Calculated properties

Formula & Space group & System & Functional & Remark & Result \\
\hline
the gas-phase ligand exchange MoO2Br2 + SiH2Cl2 → MoO2BrCl + SiH2BrCl & - & - & ωB97M-V//ωB97X-D3(BJ) & not checked against measurements & enthalpy change of the reaction at 298 K 9.5 kJ/mol; Gibbs free energy of reaction at 100 °C and 1 bar 4.6 kJ/mol; Gibbs free energy of reaction at 200 °C and 1 bar 3.2 kJ/mol; Gibbs free energy of reaction at 300 °C and 1 bar 1.8 kJ/mol; Gibbs free energy of reaction at 400 °C and 1 bar 0.3 kJ/mol \\
clean Cu(111) surface & - & bis(diethylamino)silane adsorbed, cell footprint 1.48 nm² & r²SCAN+rVV10 & - & ΔE_ads for the molecularly adsorbed state (negative = stable) -1.79 eV \\
magnesium-doped wurtzite ZnO (66.7% of cation sites) & - & (0001) film, biaxial strain ε = -2%, one Mg32Zn16O48 quasirandom cell, no domain walls & LDA & not checked against measurements & elastic constant C11 216 GPa; elastic constant C12 128 GPa; elastic constant C13 110 GPa; elastic constant C33 219 GPa; elastic constant C44 42 GPa \\
Pt3Ti & Pm-3m & (111) APB, 1/2[1-10] translation across the fault plane & r2SCAN & this method missed its lab check & planar fault energy 249 mJ/m² \\
amorphous Ga2O3 & - & Ga atom (bonded to 4 O and 1 H; to 4 O without the defect; 1.66 Å from the defect) at an O vacancy holding one H (charge -1; as H on metal; the missing O was bonded to 3 Ga; nearest metals Ga at 1.7 Å, Ga at 1.8 Å, Ga at 2.5 Å, Ga at 3.0 Å and Ga at 3.7 Å) & r2SCAN & such values missed their lab check; a learned potential made the glass; metals trap two of the electrons, and in HSE06 such forms are almost never as stable as charge +1 & C_Q(⁷¹Ga) 21.9 MHz; electric field gradient asymmetry parameter 0.63 \\
Al & Fm-3m & constant hydrostatic P = 4 GPa, tension ∥ [100], other σij relaxed, σ and ε referenced to the state under P alone & r2SCAN & past the first instability in r2SCAN & volumetric strain at a tensile strain of 35% 22.4 %; volumetric strain at a tensile strain of 37.5% 24.3 %; volumetric strain at a tensile strain of 40% 26.2 % \\
GaSb & F-43m & perfect 0° (screw) dislocation, Burgers vector 1/2⟨110⟩, line along ⟨110⟩, core structure: glide set, reconstructed with a double period, dipole array with cores 21 Å apart & r2SCAN & the same calculation in HSE06 missed its lab check & highest occupied level relative to the bulk VBM (bulk band gap 0.42 eV) 0.08 eV; lowest unoccupied state above the bulk valence band maximum, for a bulk band gap of 0.42 eV 0.32 eV \\
gas-phase electron-impact dissociative ionization GaCl3(PH3) + e⁻ → Cl⁺ + GaCl2(PH3) + 2e⁻ & - & - & PBE0-D3(BJ)//ωB97X-D3(BJ) & not checked against measurements & thermochemical threshold at 0 K 17.25 eV \\
wz-AlN:Ca,Zr with 12.5% Ca and 12.5% Zr as percentages of all cation sites & - & fully relaxed, single Al36Ca6Zr6N48 SQS & r²SCAN+rVV10 & - & cell volume divided by the number of cation sites 23.41 Å3; c/a ratio 1.556; mean u parameter 0.3901 \\
InGaZnO4 & P2/m & Si–vacancy complex (Si_Ga–V_Ga), Ga and Zn ordered in rows, charge -1, spin 1/2, about C1 symmetry, nucleus: Zn with 4 O at 1.91 to 2.01 Å, 2.27 Å from the atom with the most spin & r²SCAN on HSE06 geometries & this charge is never the stable one & CQ(⁶⁷Zn) -16.1 MHz; atomic spin population (Voronoi partitioning) 0.039 electrons \\
amorphous 5:1:6 indium-gallium-zinc oxide & - & Zn atom (bonded to 3 O at 1.88 to 1.93 Å), defect-free, melt-quenched sample 1 & LAK on r²SCAN geometries & such values missed their lab check; a learned potential made the glass & QCC C_Q for Zn-67 52.2 MHz \\
molybdenum thermal ALD on the Mo(110) surface by alternating MoF5 and CH3CH2OH pulses & - & doses: 10 Pa for 2 s then 100 Pa for 10 s, with 5 s purges & a mean-field microkinetic model on optB88-vdW//rev-vdW-DF2 (worse than guessing on published processes) & this model missed its lab check; no growth of Mo; that may be false, as this functional puts deposition too far uphill; not yet steady & net growth per cycle of molybdenum at a deposition temperature of 100 °C 0.011 atoms/nm² \\
Si–C scission (cluster: SiF3-CH3, model for: low-k OSG, etchant: HF, solvent: water) & - & 3 additional explicit H₂O, etchant at 1 mol L⁻¹, associative reaction path & ωB97M-V/SMD//B3LYP-D4 & this method missed its lab check & reactant complex (RC) electronic energy relative to infinitely separated reactants -14.4 kJ/mol; electronic energy ΔE of transition state 1 (2 hydrogen transfers and Si–F bond formation) referenced to the free reactants -5.5 kJ/mol; electronic energy of the adduct intermediate relative to the separated reactants -31.2 kJ/mol; electronic energy of the second transition state relative to the separated reactants (Si-O forms, Si-C breaks and 2 H transfers) 93.7 kJ/mol; electronic energy of the exit-channel complex relative to the separated-reactant asymptote -121.3 kJ/mol \\
amorphous 2:1:3 indium-gallium-zinc oxide & - & O atom (of a hydroxyl; neighbours Zn at 1.98 Å (which has 4 O), In at 2.17 Å (4 O), In at 2.21 Å (6 O); H at 1.012 Å; 1.01 Å from the defect) at interstitial H (charge -1; as a hydroxyl; nearest metals Zn at 2.4 Å, Ga at 2.5 Å, In at 2.7 Å, In at 2.7 Å and In at 2.7 Å) & HSE06 ΔSCF on r²SCAN geometries & a learned potential made the glass; metals trap two of the electrons, and in HSE06 such forms are almost never as stable as charge +1; includes a lasting rearrangement of the glass; without the cell's charged background, about 0.2 eV higher per unit of positive charge & ΔBE(O 1s) relative to the O mean in the defect-free film 0.82 eV \\
InN & P63mc & slip by 1/3[1-100] on the (0001) plane, glide set, p-type, free carriers 2×10²⁰ /cm³ & LDA on r²SCAN geometries & not checked against measurements & γ_usf with in-plane atomic positions held fixed and relaxation along the plane normal 1465 mJ/m²; generalized stacking fault energy (GSFE) at the end of the slip path, relaxed only normal to the fault plane 68.1 mJ/m² \\
trisilylamine adsorbed on hydroxylated wurtzite ZnO(10-10), with 3.0 terminal OH, 3.0 bridging OH and 3.0 H2O per nm² & - & coverage 0.75 per nm², reacted: split into Si3NOH9 (with OH from the surface, unbound) and H (on Zn), 1 Si-H bond opened & ωB97M-V//r²SCAN+rVV10 & not checked against measurements; other products may be lower & energy change on reactive adsorption of the gas-phase molecule (negative if exothermic) -1.05 eV \\
the aqueous cleavage of the Ge-Ge bond of GeH(GeH3)(SiH3)-GeH3 (a cluster model of SiGe) by water & - & 3 further explicit waters, in pure water, direct path with no adduct & r²SCAN-D4/SMD//B3LYP-D4 & this method missed its lab check; a lower path may exist; ωB97M-V's barriers for Ge and SiGe are far above those from measured etch rates & maximum Gibbs energy rise from the reactants or any minimum to a later transition state at 25 °C 179.2 kJ/mol; per-bond log10 TST rate (rate in s⁻¹) in water alone at T = 25 °C -18.6 \\
beta-Si3N4 & - & Ta atom occupying a Si lattice site, lowest-energy configuration for each charge state & HSE06 & not checked against measurements & minimum principal component of the elastic dipole tensor, charge state +1, Fermi level at the valence band maximum (positive for expansion) 10.3 eV; intermediate principal value of the elastic dipole tensor (positive = expansive) for charge state +1, Fermi level at the VBM 16.1 eV; largest principal value of the elastic dipole tensor in charge state +1 with the Fermi level at the VBM (positive for lattice expansion) 18.2 eV \\
polar orthorhombic (Pca2_1) Hf0.5Zr0.5O2, La on 6.25% of cation sites, Sc on 6.25% of cation sites, compensating O vacancies on 3.12% of O sites & - & at zero stress, single quasirandom Hf14Zr14La2Sc2O62 supercell without domain walls, tensor axes: 1 long axis, 3 along P (P = 0 in fluorite) & PBEsol & not checked against measurements; the polar phase is strongly distorted & piezoelectric coefficient d33 -1.0 pm/V; piezoelectric coefficient d31 2.9 pm/V; piezoelectric coefficient d32 -2.6 pm/V; piezoelectric coefficient d15 4.9 pm/V; piezoelectric coefficient d24 12.6 pm/V; d33,f piezo coefficient of a clamped thin film (c-axis direction) -1.10 pm/V \\
clean Si(100)-p(2×2) buckled-dimer surface after addition of 6.8 HF per nm² & - & recoil ejection of F from the surface, outward normal impulse on an outermost fluorine atom bound to 1 surface silicon atom, recoil energy 8.629 eV, one trajectory in a 1.18 nm² simulation cell at 0 K & r²SCAN molecular dynamics & - & F restoring force (t = 75.25 fs) 0.30 eV/Å \\
perovskite-structured SrSnO3 & - & epitaxial (001) film, in-plane biaxial strain of +1%, orthorhombic Pnma, pseudocubic cell with a ≤ b & r²SCAN+rVV10 & this method missed its lab check; r2SCAN+rVV10 missed a lab check of how strain shifts anatase's soft mode & soft-mode frequency ωs in the a direction 145 cm^-1; soft-mode frequency ωs in the b direction 145 cm^-1; c-axis soft-mode frequency 144 cm^-1; ratio of the soft-mode dielectric strength to the ionic permittivity along a 0.19; fractional soft-mode contribution to ε_ion along b 0.19; soft-mode fraction of the ionic dielectric constant along c 0.35 \\
rutile TiO2 with 1 Ti replaced by Mg and 1 oxygen vacancy in a supercell of 8 formula units & - & most stable candidate in the search, +2% biaxially strained (001) layer with monoclinic Cm symmetry & LDA & not checked against measurements & total-energy difference (strained minus stress-free cell) 23.4 meV per formula unit; average biaxial stress (+ tensile, − compressive) 5.8 GPa \\
amorphous phase of Zr2Al2O7 & - & reaction Al-O + HF → Al-F + H-O of one molecule with one Al-O bond, local geometry of one site picked for a low-energy final state: 1.76 Å bond from the attacked Al (4 O ligands) to the leaving O (bound to 3 Al, angles to the bond 116° and 141°) & PBE0-D3(BJ) on r²SCAN+rVV10 geometries & a learned potential made the glass & theoretical zone-center band gap of the bare supercell before adding the molecule 6.10 eV \\
adsorption system of HCOOH on hydroxylated HfO2(-111) (monoclinic phase), 2.3 terminal and 2.3 bridging OH nm^-2 & - & adsorbed without dissociation, 0.76/nm² & ωB97M-V//r²SCAN+rVV10 & not checked against measurements; at best metastable, as a reacted form is lower in r2SCAN+rVV10 & E_ads (negative for stable adsorption) -1.46 eV \\